{"compound": "Sn2SeTe", "system": "two-dimensional crystal", "method": "HSE03", "ionization energy [eV]": 4.13}
{"compound": "Mo3Se5S", "system": "two-dimensional crystal, in-plane strain: +1.5%, biaxial", "method": "HSE06", "calculated min. direct gap [eV]": 1.784}